We ran DFT-r2SCAN on Sr<sub>2</sub>Rh<sub>5</sub>Ge<sub>4</sub> [Fmmm, orthorhombic] and found that its heat of formation is -0.8 eV atom⁻¹.